Computed values

[HSE06 on r²SCAN geometries] low-density a-InGaZnO4 model with ρ = 5.53 g·cm⁻³, In atom (bonded to 6 O at 2.10 to 2.34 Å), defect-free quenched configuration #2 (remark: such values missed their lab check, which had only other elements; a learned potential made the glass): QCC C_Q for In-115 = -197 MHz